Formula; Symmetry; Case; Method; Surface energy per unit area [J/m²]
calcium niobium molybdenum oxide Ca2NbMoO6; #14; (11-2) surface plane; DFT-r2SCAN; 1.4
CsMg(BF4)3; R-3; (01-15) surface; DFT-r2SCAN; 0.2
I2O5; #14; (001) surface plane; DFT-r2SCAN; 0.2
intermetallic TaMn; #166; (0001) surface plane; DFT-r2SCAN; 2.7